Crystal & System & Functional & Remark & Result \\
\hline
bare a-Al$_{2}$O$_{3}$ surface & surface Al atom (bonded to 3 O, and to C of the adsorbate; 0.3 Å below the adsorbate-free surface's top heavy atom) beside intact adsorbed CO, coverage = 0.90/nm2 & HSE06 ΔSCF on r2SCAN+rVV10 geometries & one small patch, and a learned potential made the glass; its calibration, in a metal, may not carry over & binding energy E$_{b}$ of the aluminum 2p3/2 level with respect to the vacuum level of the surface without adsorbates (calibrated to one measured line) 79.75 eV \\
F-terminated Si(100)-(2×1) (one F per dimer atom) & Al atom (bonded to 2 C and Cl, and to F of the surface) of intact adsorbed AlMe2Cl, coverage = 0.85/nm2 & r2SCAN ΔSCF on r2SCAN+rVV10 geometries & its lab check passed, but had no case like this; its calibration, in a metal, may not carry over; at best metastable, as a reacted form is lower & binding energy E$_{b}$ of the aluminum 2p3/2 level with respect to the vacuum level of the surface without adsorbates (calibrated to one measured line) 79.54 eV \\
bare anatase TiO2(101) & Al atom (bonded to 3 Cl, and to O of the surface) of intact adsorbed AlCl3, coverage 0.86 per nm² & HSE06 ΔSCF on r2SCAN+rVV10 geometries & its lab check passed, but had no case like this; its calibration, in a metal, may not carry over & binding energy E$_{b}$ of the aluminum 2p3/2 level with respect to the vacuum level of the surface without adsorbates (calibrated to one measured line) 80.20 eV \\
pristine Rh(111) & Al atom (in CH3Al; bonded to C, and to 3 Rh of the surface) of the adsorbed product of the step AlMe2* → AlMe* + Me* (earlier: AlMe3 monomer dissociates at its bond to Me), coverage = 1.01/nm2 & RPBE ΔSCF on r2SCAN+rVV10 geometries & its lab check passed, but had no case like this; its calibration, in a metal, may not carry over; the product may have lower forms & BE(Al 2p3/2) relative to the Fermi edge with single-line experimental calibration 72.23 eV \\
bare AlN(10-10) & surface Al atom (bonded to 3 N, and to F of the adsorbate; 0.1 Å above the adsorbate-free surface's top heavy atom; one of 3 alike) beside reacted hexafluorobutadiene (split into 3 × F (on Al) and C4F3 (on Al and N)), coverage 1.08 per nm² & HSE06 ΔSCF on r2SCAN+rVV10 geometries & its lab check passed, but had no case like this; its calibration, in a metal, may not carry over; other products may be lower & binding energy E$_{b}$ of the aluminum 2p3/2 level with respect to the vacuum level of the surface without adsorbates (calibrated to one measured line) 77.96 eV \\
bare GaN(10-10) & Al atom (in CH3Al; bonded to C, and to 2 N and Ga of the surface) of reacted AlMe3 (split into CH3Al (on Ga and N) and 2 × CH3 (on Ga)), coverage 1.01 per nm² & r2SCAN ΔSCF on r2SCAN+rVV10 geometries & its lab check passed, but had no case like this; its calibration, in a metal, may not carry over; other products may be lower & binding energy E$_{b}$ of the aluminum 2p3/2 level with respect to the vacuum level of the surface without adsorbates (calibrated to one measured line) 79.22 eV \\